Pt$_{4}$ScLa$_{2}$Ge$_{3}$ (P$\bar{4}$m2)
functional: r2SCAN meta-GGA
interband imaginary permittivity ε″ at 3 eV: 10
interband imaginary permittivity ε″ at 5 eV: 8.5

BiCoRhO6 (P312)
functional: r²SCAN+U
interband imaginary permittivity ε″ at 0.5 eV: 29
interband imaginary permittivity ε″ at 0.75 eV: 30
interband imaginary permittivity ε″ at 1 eV: 22
interband imaginary permittivity ε″ at 1.25 eV: 10
interband imaginary permittivity ε″ at 1.5 eV: 6.5
interband imaginary permittivity ε″ at 2 eV: 3.5

AlZn$_{3}$Zr$_{4}$ (P4/mmm)
functional: r2SCAN meta-GGA
interband imaginary permittivity ε″ at 0.5 eV: 60
interband imaginary permittivity ε″ at 0.75 eV: 43
interband imaginary permittivity ε″ at 1 eV: 31
interband imaginary permittivity ε″ at 1.25 eV: 25
interband imaginary permittivity ε″ at 1.5 eV: 26
interband imaginary permittivity ε″ at 2 eV: 18

GaAu$_{2}$Sc$_{2}$ (P4/mbm)
functional: r2SCAN meta-GGA
interband imaginary permittivity ε″ at 0.5 eV: 54
interband imaginary permittivity ε″ at 0.75 eV: 47
interband imaginary permittivity ε″ at 1 eV: 43
interband imaginary permittivity ε″ at 1.25 eV: 29
interband imaginary permittivity ε″ at 1.5 eV: 22
interband imaginary permittivity ε″ at 2 eV: 18

Cu$_{2}$AgK$_{2}$Cl$_{6}$ (C2/m)
functional: r²SCAN+U+rVV10
interband imaginary permittivity ε″ at 3 eV: 0.19
interband imaginary permittivity ε″ at 5 eV: 1.1

AlCuNiY (R3m)
functional: r2SCAN meta-GGA
interband imaginary permittivity ε″ at 3 eV: 7.5
interband imaginary permittivity ε″ at 5 eV: 8.7

SnAu$_{6}$Li$_{5}$ (Immm)
functional: r2SCAN meta-GGA
interband imaginary permittivity ε″ at 3 eV: 6.5
interband imaginary permittivity ε″ at 5 eV: 3.6

Hf$_{3}$S$_{4}$ (Cmmm)
functional: r2SCAN meta-GGA
interband imaginary permittivity ε″ at 0.5 eV: 12
interband imaginary permittivity ε″ at 0.75 eV: 11
interband imaginary permittivity ε″ at 1 eV: 21
interband imaginary permittivity ε″ at 1.25 eV: 34
interband imaginary permittivity ε″ at 1.5 eV: 14
interband imaginary permittivity ε″ at 2 eV: 5.9

Nb2PdPt9 (P4/mmm)
functional: r2SCAN meta-GGA
interband imaginary permittivity ε″ at 3 eV: 26
interband imaginary permittivity ε″ at 5 eV: 6.8

Pt$_{3}$LaP (I4mm)
functional: r2SCAN meta-GGA
interband imaginary permittivity ε″ at 3 eV: 13
interband imaginary permittivity ε″ at 5 eV: 7.4

PtSc$_{2}$Sb (Amm2)
functional: r2SCAN meta-GGA
interband imaginary permittivity ε″ at 0.5 eV: 18
interband imaginary permittivity ε″ at 0.75 eV: 14
interband imaginary permittivity ε″ at 1 eV: 16
interband imaginary permittivity ε″ at 1.25 eV: 19
interband imaginary permittivity ε″ at 1.5 eV: 15
interband imaginary permittivity ε″ at 2 eV: 22

Sr2Ga2Si (C2/m)
functional: r2SCAN meta-GGA
interband imaginary permittivity ε″ at 3 eV: 11
interband imaginary permittivity ε″ at 5 eV: 6.1